First-principles data

With GGA-PBEsol, we obtain for La4Co3NiO10 (space group P-1) an E<sub>form</sub> of -2.3 eV atom⁻¹.